r²SCAN+U run on La2MgNiO6 (space group No. 12) finished: per-atom electron population of the occupied La(5d) states = 1.1, La 5d-band center vs. VBM (occupied states) = -2.31 eV, per-atom electron population of the occupied La(4f) states = 0.2, La 4f-band center vs. VBM (occupied states) = -1.44 eV, per-atom electron population of the occupied Ni(3d) states = 7.9, Ni 3d-band center vs. VBM (occupied states) = -3.70 eV
r2SCAN run on Y6Al3O (space group No. 36) finished: per-atom electron population of the occupied Y(4d) states = 1.9, occupied Y 4d band center relative to the Fermi level = -1.57 eV, per-atom electron population of the occupied Al(3p) states = 2.5, occupied Al 3p band center relative to the Fermi level = -1.72 eV, per-atom electron population of the occupied O(2p) states = 4.8, occupied O 2p band center relative to the Fermi level = -5.69 eV
r2SCAN run on NbPdZn (space group No. 63) finished: per-atom electron population of the occupied Nb(4d) states = 4.4, occupied Nb 4d band center relative to the Fermi level = -2.32 eV, per-atom electron population of the occupied Pd(4d) states = 9.4, occupied Pd 4d band center relative to the Fermi level = -3.47 eV, per-atom electron population of the occupied Zn(3d) states = 10, occupied Zn 3d band center relative to the Fermi level = -7.32 eV
r2SCAN run on Am(CO3)F (space group No. 189) finished: per-atom electron population of the occupied Am(6d) states = 1.0, Am 6d-band center vs. VBM (occupied states) = -5.67 eV, per-atom electron population of the occupied Am(5f) states = 6.2, Am 5f-band center vs. VBM (occupied states) = -0.74 eV, per-atom electron population of the occupied C(2p) states = 1.4, C 2p-band center vs. VBM (occupied states) = -7.37 eV
r²SCAN+rVV10 run on Fr2PbI2Cl2 (space group I4/mmm) finished: per-atom electron population of the occupied Pb(6s) states = 2.0, Pb 6s-band center vs. VBM (occupied states) = -6.66 eV, per-atom electron population of the occupied Pb(6p) states = 1.4, per-atom electron population of the occupied I(5p) states = 5.6, I 5p-band center vs. VBM (occupied states) = -1.03 eV, per-atom electron population of the occupied Cl(3p) states = 5.6
r²SCAN+rVV10 run on YIn2Bi (space group No. 123) finished: per-atom electron population of the occupied Y(4d) states = 2.2, occupied Y 4d band center relative to the Fermi level = -2.54 eV, per-atom electron population of the occupied In(5s) states = 1.3, occupied In 5s band center relative to the Fermi level = -5.23 eV, per-atom electron population of the occupied In(5p) states = 1.9, occupied In 5p band center relative to the Fermi level = -3.24 eV
r²SCAN+rVV10 run on Tl3GdI6 (space group No. 5) finished: per-atom electron population of the occupied Tl(6s) states = 2.0, Tl 6s-band center vs. VBM (occupied states) = -4.04 eV, per-atom electron population of the occupied Tl(6p) states = 1.0, per-atom electron population of the occupied Gd(5d) states = 1.8, per-atom electron population of the occupied Gd(4f) states = 7.1, Gd 4f-band center vs. VBM (occupied states) = -4.99 eV
r2SCAN run on NbRhIrZn (space group No. 216) finished: per-atom electron population of the occupied Nb(4d) states = 4.2, occupied Nb 4d band center relative to the Fermi level = -3.89 eV, per-atom electron population of the occupied Rh(4d) states = 8.4, occupied Rh 4d band center relative to the Fermi level = -3.39 eV, per-atom electron population of the occupied Ir(5d) states = 8.1, occupied Ir 5d band center relative to the Fermi level = -3.68 eV